compound & system & functional & remark & result \\
\hline
neutral W atom interacting with a neutral Os atom in vacuum & lowest electronic state found, relative to the separate atoms & scalar-relativistic ωB97M-V & not checked against measurements; lacks spin-orbit coupling, which matters here & V(r = 1.8 Å) -0.847 eV; V(r = 2 Å) -3.006 eV \\
decomposition of chemisorbed or physisorbed AlH$_{3}$F to surface-bound AlH$_{2}$F and H on Al/Rh-terminated RhAl(110) & - & rev-vdW-DF2 & - & aluminum-hydrogen distance in the activated complex (bond being broken) 2.60 Å; ν$_{imag}$ of the transition state (magnitude, slab frozen) 332 cm-1; total net Bader charge of the adsorbed species in the TS geometry -0.12 e; ZPE difference between transition state and initial state -0.05 eV \\
amorphous indium zinc oxide with an atomic In:Zn ratio of 2:1 & O atom (neighbours Zn at 1.92 Å (which has 4 O), In at 2.07 Å (5 O), In at 2.10 Å (6 O), In at 2.42 Å (6 O); 1.86 Å from the defect) at an O vacancy (charge +2; the missing O was bonded to 3 In and 1 Zn; nearest metals Zn at 1.9 Å, In at 2.3 Å, In at 2.6 Å, In at 2.7 Å and In at 3.2 Å) & HSE06 on r²SCAN geometries & such values missed their lab check; a learned potential made the glass & C_Q(¹⁷O) -1.57 MHz; quadrupolar asymmetry parameter η$_{Q}$ 0.56 \\
In-Ga-Zn oxide (amorphous, 2:1:1 metal atomic ratio) & O atom (neighbours Ga at 1.83 Å (which has 4 O), Zn at 2.05 Å (4 O), In at 2.10 Å (6 O), Ga at 2.25 Å (5 O)), defect-free, quenched sample 6 & r2SCAN meta-GGA & not checked against measurements; a learned potential made the glass & O 1s BE shift (initial state only) vs. mean O BE of the defect-free film -0.13 eV \\
CH$_{3}$CH(ads) on Co(0001) & - & RPBE//rev-vdW-DF2 & the same calculation in rev-vdW-DF2 missed its lab check & formation energy relative to CH$_{4}$(g) and H$_{2}$(g) 2.22 eV \\
amorphous SiO$_{2}$ after drying, with 1.4 free OH/nm² and exposed, strained Si centers & C atom (bonded to 2 H, C and Ru) of intact adsorbed (2,4-dimethylpentadienyl)(ethylcyclopentadienyl)ruthenium, coverage 0.69 per nm² & PBEsol ΔSCF on r²SCAN+rVV10 geometries & its lab check passed, but had no case like this; one small patch, and a learned potential made the glass; the surface is metastable, as it has a lower form & E$_{B}$(C 1s) (adsorbate-free surface E$_{vac}$ = 0, calibrated to one experimental line) 290.45 eV \\
gaseous Al(C5Me5)⁺ & doublet, cation of: (pentamethylcyclopentadienyl)aluminium & ωB97X-D3(BJ) & - & Al Hirshfeld charge 0.55 e; Hirshfeld charge on the pentamethylcyclopentadienyl ligand 0.45 e; Al Hirshfeld spin population 0.85; Hirshfeld spin population on the pentamethylcyclopentadienyl ligand 0.15 \\
In-Ga-Zn oxide (amorphous, 10:1:1 metal atomic ratio) & In atom (bonded to 5 O; 2.83 Å from the defect) at interstitial H (charge +1; as a hydroxyl; nearest metals Zn at 2.4 Å, In at 2.6 Å, Ga at 2.6 Å, In at 2.7 Å and In at 2.8 Å) & r2SCAN meta-GGA & such values missed their lab check, which had only other elements; a learned potential made the glass & ¹¹⁵In quadrupolar coupling constant C_Q 287 MHz; quadrupolar asymmetry parameter η$_{Q}$ 0.13 \\